formula, symmetry, method, remark, ΔE_f [eV/atom]
orthorhombic Al3Co3Ti2W, Amm2, DFT-HSE06, doubtful: it includes the strain energy of another functional's geometry, -0.02
trigonal Ag2BiIn5Ni2, P3m1, DFT (LDA), doubtful: it includes the strain energy of another functional's geometry, 0.02
rhombohedral Pb3Se4Sn2Te, R3m, PET-MAD-S 1.6 (machine-learned potential), -, -0.54
Ba3SrCu2Si4O14, Cm, DFT-r2SCAN, -, -2.81
tetragonal BaCoGe2Rh, I-4m2, PET-OMat-S (machine-learned potential), -, -0.54
Zr2Ti4VN7, Imm2, DFT (LDA), doubtful: it includes the strain energy of another functional's geometry, -2.26
Ta6MnFeIr8, Immm, PET-OMat-S (machine-learned potential), -, -0.55
monoclinic AgAu5In2, C2, MACE-MPA-0 (machine-learned potential), -, -0.12